one Fe atom on free-standing graphene with a six-atom hole (one ring) whose 6 rim atoms each carry one F was studied in HSE06+rVV10 on r2SCAN+rVV10 geometries (remark: the same calculation in r2SCAN+rVV10 missed its lab check), where its ΔE_TS for atom permeation, referenced to the gas-phase atom equals 0.52 eV and its energy at the through-sheet saddle point with respect to an adatom on the defect-free sheet equals 0.66 eV. Within HSE06+rVV10 on r2SCAN+rVV10 geometries, one lithium atom on an unsupported 1T-ZrS₂ monolayer with two sulfur vacancies, one on each side, at the closest possible distance (remark: the same calculation in r2SCAN+rVV10 missed its lab check; the empty opening is metastable) is found to have a ΔE_TS for atom permeation, referenced to the gas-phase atom of -1.17 eV and an energy at the through-sheet saddle point with respect to an adatom on the defect-free sheet of 1.78 eV. one vanadium atom on an unsupported 1T-SnS₂ monolayer with two sulfur vacancies, one on each side, at the closest possible distance was studied in r2SCAN+rVV10 (remark: this method missed its lab check; may not be converged), where its ΔE_TS for atom permeation, referenced to the gas-phase atom equals -3.81 eV, its formation energy of the pass-through transition state, referenced to bulk V equals 1.10 eV and its energy at the through-sheet saddle point with respect to an adatom on the defect-free sheet equals 0.70 eV. Within HSE06+rVV10 on r2SCAN+rVV10 geometries, one Nb atom on freestanding single-layer h-BN with an isolated N monovacancy (remark: the same calculation in r2SCAN+rVV10 missed its lab check) is found to have a ΔE_TS for atom permeation, referenced to the gas-phase atom of -1.14 eV and an energy at the through-sheet saddle point with respect to an adatom on the defect-free sheet of -0.22 eV. Within HSE06+rVV10 on r2SCAN+rVV10 geometries, one W atom on free-standing monolayer 1H-MoS2 with O in place of one S of the upper face (remark: the same calculation in r2SCAN+rVV10 missed its lab check; the atom pulls one of the sheet's from its place) is found to have a ΔE_TS for atom permeation, referenced to the gas-phase atom of -1.01 eV and an energy at the through-sheet saddle point with respect to an adatom on the defect-free sheet of 0.83 eV. Within RPBE on r2SCAN+rVV10 geometries, individual Ti atom on a free-standing 1H-MoSe₂ membrane with a hole of one Mo atom and the six Se atoms bonded to it (remark: the same calculation in r2SCAN+rVV10 missed its lab check; may not be converged; the empty opening is metastable) is found to have a ΔE_TS for atom permeation, referenced to the gas-phase atom of -6.46 eV and an energy at the through-sheet saddle point with respect to an adatom on the defect-free sheet of -4.86 eV. Within rev-vdW-DF2 on r2SCAN+rVV10 geometries, Ti single atom + 21.8° 5/7 tilt GB (N-N bonds) in free-standing h-BN monolayer (remark: the same calculation in r2SCAN+rVV10 missed its lab check; a lower path may be missing; the highest hop lies on one face, not in the crossing) is found to have a ΔE_TS for atom permeation, referenced to the gas-phase atom of -0.25 eV and an energy at the through-sheet saddle point with respect to an adatom on the defect-free sheet of 0.67 eV. Within RPBE-D3(0) on r2SCAN+rVV10 geometries, one nitrogen atom on defect-free free-standing hexagonal bilayer SiO₂ (remark: r2SCAN+rVV10 missed the one such barrier measured; partly strain, at r2SCAN+rVV10's lattice constant) is found to have an energy at the permeation saddle point (free-atom limit taken as zero) of 0.36 eV and an energy relative to ½ N2 (at the transition state for passing through) of 5.40 eV. one Br atom on free-standing monolayer h-BN with a divacancy was studied in r2SCAN+rVV10 (remark: r2SCAN+rVV10 missed the one such barrier measured; bonds of the sheet break open), where its energy at the permeation saddle point (free-atom limit taken as zero) equals -2.92 eV, its energy relative to ½ Br2 (at the transition state for passing through) equals -1.76 eV and its energy relative to an adatom on the pristine sheet (at the transition state for passing through) equals -2.39 eV. one Li atom on free-standing monolayer 1H-WS2 with two S vacancies, one in each face and as close as they can be was studied in r2SCAN+rVV10 (remark: this method missed its lab check; the path crosses beside the opening), where its ΔE_TS for atom permeation, referenced to the gas-phase atom equals 2.72 eV, its formation energy of the pass-through transition state, referenced to bulk Li equals 4.34 eV and its energy at the through-sheet saddle point with respect to an adatom on the defect-free sheet equals 4.17 eV. one manganese atom on an unsupported 1T-PtSe₂ monolayer with two selenium vacancies, one on each side, at the closest possible distance was studied in HSE06+rVV10 on r2SCAN+rVV10 geometries (remark: the same calculation in r2SCAN+rVV10 missed its lab check), where its ΔE_TS for atom permeation, referenced to the gas-phase atom equals -3.09 eV and its energy at the through-sheet saddle point with respect to an adatom on the defect-free sheet equals -1.33 eV. one Re atom on free-standing graphene with a six-atom hole (one ring) whose 6 rim atoms are replaced by O was studied in rev-vdW-DF2 on r2SCAN+rVV10 geometries (remark: the same calculation in r2SCAN+rVV10 missed its lab check; a second code binds it more weakly), where its ΔE_TS for atom permeation, referenced to the gas-phase atom equals 0.30 eV.